DFT results

Task: estimate the PBEsol result for an ordered alloy with N substituting for 1 of 16 C atoms in carbon (C) in Fd-3m (cell formula C15N, SG R3m, charge 0, shear plane (111), shear direction [11-2], other σij = 0) (remark: not checked against measurements; may be of another magnetic state; the pure host may fail in another way; the cell distorts with no load, and only one orientation of that was followed; earlier instabilities weren't tested).
Answer: change in the ideal shear strength from the pure host's -70.2 %